Task: estimate the SevenNet-0 (machine-learned potential) result for NbSbP2O10 in P4mm.
Answer: formation energy per atom -2.1 eV atom⁻¹

Task: estimate the r²SCAN+D3(BJ) result for RbCd2BO3Br2 in R32.
Answer: formation energy per atom -1.8 eV atom⁻¹